- Na2CuTiO4 [P-1]: r²SCAN+U (remark: the magnetic order is undecided) maximum local magnetic moment 0.68 Bohr magnetons, magnetisation μ0M 0.14 T, energy change from FM to the most stable non-FM ordering 0.0 meV per magnetic atom